Calculated properties

tetragonal CuPt (I4_1/amd, tetragonal); vdW-DF-cx; D(E) averaged from about 0.2 eV below to about 0.2 eV above EF: 0.788 states/eV per atom; mean Fermi speed: 2.858 10⁵ m/s
tetragonal Br6Cu2KLi (I-4m2, tetragonal), at 1.5 gigapascals; GGA-PBEsol; D(E) averaged from about 0.2 eV below to about 0.2 eV above EF: 0.262 states/eV per atom
cubic CaHg3 (Pm-3m, cubic); r2SCAN+rVV10; D(E) averaged from about 0.2 eV below to about 0.2 eV above EF: 0.455 states/eV per atom; mean Fermi speed: 8.824 10⁵ m/s
MnP-type AsFe, at 5 gigapascals; GGA-PBE (remark: doubtful); D(E) averaged from about 0.2 eV below to about 0.2 eV above EF: 0.283 states/eV per atom
cubic In4NP3 (P-43m, cubic); LDA (remark: doubtful); D(E) averaged from about 0.2 eV below to about 0.2 eV above EF: 0.036 states/eV per atom
tetragonal Au2B2CLu (I4/mmm, tetragonal), lattice fixed to that of LuNi2B2C; MS2; D(E) averaged from about 0.2 eV below to about 0.2 eV above EF: 0.225 states/eV per atom
hexagonal Pd2Si (P6_3/mmc, hexagonal); rev-vdW-DF2; D(E) averaged from about 0.2 eV below to about 0.2 eV above EF: 0.475 states/eV per atom
bcc W; LDA; D(E) averaged from about 0.2 eV below to about 0.2 eV above EF: 0.469 states/eV per atom; mean Fermi speed: 8.260 10⁵ m/s